DFT results

crystal & system & theory & remark & nuclear quadrupole coupling constant C_Q of ⁶⁷Zn [MHz] & EFG asymmetry parameter η \\
\hline
amorphous InGaZnO$_{4}$ (a-InGaZnO$_{4}$) & Zn atom (bonded to 4 O; 2.49 Å from the defect) at interstitial H (charge -1; as a hydroxyl; nearest metals Zn at 2.3 Å, In at 2.4 Å, Zn at 2.4 Å, Zn at 2.5 Å and Zn at 2.8 Å) & r2SCAN & such values missed their lab check; a learned potential made the glass; it may ionize in a larger cell; metals trap two of the electrons, and in HSE06 such forms are almost never as stable as charge +1; includes a lasting rearrangement of the glass & -21.1 & 0.65 \\